Simulation summary

H interstitial at Si3N4/polar Al0.25Ga0.75N interfaces, in amorphous Si3N4, 0.1 Å from interface 2 with N-face Al0.25Ga0.75N(000-1), bonded to 1 N in charge state +1 and to 1 Si in charge state -1 | HISS (remark: one site in one model; one charge is only metastable; the H stays a proton, with its electrons on the stack's own atoms; the same calculation in HSE06 missed its lab check) | transition level above valence band of Al0.25Ga0.75N (+1/0) 5.58 eV
an N dangling bond (backed by two Al and one Ga) with Se in place of the N near the interface of SiO2 on the polar faces of Al0.25Ga0.75N, 1.0 Å into the Al0.25Ga0.75N from interface 2, the N face, (000-1), of Al0.25Ga0.75N against SiO2 | DFT-HSE06 (remark: one site in one model; includes a wider rearrangement of the stack; its depth differs with its charge; this method missed its lab check) | transition level above valence band of Al0.25Ga0.75N (+2/0) 0.50 eV
a Ga dangling bond (backed by three N) with added NH2 near the interface of Al2O3 on Al0.25Ga0.75N(0001), 0.8 Å into the Al0.25Ga0.75N from interface 1, the Ga face, (0001), of Al0.25Ga0.75N against Al2O3 | HISS (remark: one site in one model; a metastable level in HSE06; a lower structure may be missing; the passivant also bonds to other atoms; its depth differs with its charge; the same calculation in HSE06 missed its lab check) | transition level above valence band of Al0.25Ga0.75N (+2/+1) 1.11 eV | transition level above valence band of Al0.25Ga0.75N (+1/0) 1.07 eV